formula  method  remark  binding energy of the free neutral atom to the sheet (positive if bound) [eV]
adatom of S on free-standing monolayer WS2 (2H) under 2% biaxial compression  HSE06  not checked against measurements  1.50
an adatom of S on free-standing monolayer 2H-WSe2  rev-vdW-DF2  the same atoms are lower as another defect; not checked against measurements  1.74
interstitial B inside the layer in free-standing monolayer 2H-MoS2  HSE06  the same atoms are lower as another defect; not checked against measurements  2.55